1. Sn₂IrHf₆ in #189: DFT (r2SCAN) main component Vzz of the EFG tensor at Sn 16.9 ×10²¹ V/m², quadrupole asymmetry parameter for tin 0.00
2. Ni₂YLaP₂ in #164: DFT (r2SCAN) main component Vzz of the EFG tensor at Ni 6.62 ×10²¹ V/m², quadrupole asymmetry parameter for nickel 0.00, magnitude of e²qQ/h at the Ni site 25.9 MHz, max. NQR freq. (Ni) 13.0 MHz, main component Vzz of the EFG tensor at P -0.93 ×10²¹ V/m², quadrupole asymmetry parameter for phosphorus 0.00
3. NbTa₂Sc₃C₆ in #12: DFT (r2SCAN) main component Vzz of the EFG tensor at Ta -7.68 ×10²¹ V/m², quadrupole asymmetry parameter for tantalum 0.02, magnitude of e²qQ/h at the Ta site 589 MHz, max. NQR freq. (Ta) 126 MHz, main component Vzz of the EFG tensor at Nb -3.00 ×10²¹ V/m², quadrupole asymmetry parameter for niobium 0.04
4. CuNa₄KO₂Te in #123: DFT (r2SCAN) main component Vzz of the EFG tensor at O 3.49 ×10²¹ V/m², quadrupole asymmetry parameter for oxygen 0.00, magnitude of e²qQ/h at the O site 2.16 MHz, max. NQR freq. (O) 0.648 MHz, main component Vzz of the EFG tensor at Te 17.4 ×10²¹ V/m², quadrupole asymmetry parameter for tellurium 0.00
5. InZnPt₂ in #139: DFT (r2SCAN) main component Vzz of the EFG tensor at Zn -2.67 ×10²¹ V/m², quadrupole asymmetry parameter for zinc 0.00, magnitude of e²qQ/h at the Zn site 7.89 MHz, max. NQR freq. (Zn) 2.37 MHz, main component Vzz of the EFG tensor at In -6.37 ×10²¹ V/m², quadrupole asymmetry parameter for indium 0.00
6. Ca5InAl5 in P-6m2: DFT (r2SCAN) main component Vzz of the EFG tensor at In 7.95 ×10²¹ V/m², quadrupole asymmetry parameter for indium 0.00, magnitude of e²qQ/h at the In site 148 MHz, max. NQR freq. (In) 24.7 MHz
7. SnAg₅Sc₆ in #71: DFT (r2SCAN) main component Vzz of the EFG tensor at Sn -1.56 ×10²¹ V/m², quadrupole asymmetry parameter for tin 0.81
8. La2Ni3CuAs4 in P-4m2: DFT (r2SCAN) main component Vzz of the EFG tensor at La -1.06 ×10²¹ V/m², quadrupole asymmetry parameter for lanthanum 0.02, magnitude of e²qQ/h at the La site 5.29 MHz, max. NQR freq. (La) 1.13 MHz, main component Vzz of the EFG tensor at Cu 0.75 ×10²¹ V/m², quadrupole asymmetry parameter for copper 0.00